Simulation summary

Q: What does WC give for the (001) surface of intermetallic Fe2Al3 [I4/mmm] (14.2 Å slab)?
A: The net spin moment is 0.00 μB per atom.

Task: estimate the PBEsol+SOC result for the (10-10) surface of Fe3As [P63/mmc] (4.3 Å film).
Answer: net spin moment 1.66 μB per atom

Task: estimate the r2SCAN+rVV10 result for the (0001) surface of intermetallic PtNi2Cu3 [R-3m] (12.5 Å slab).
Answer: net spin moment 0.25 μB per atom

Q: What does SOGGA give for a (110) film of BaVS3 (about 11 Å thick, with O for the outermost S)?
A: The net spin moment is 0.10 μB per atom.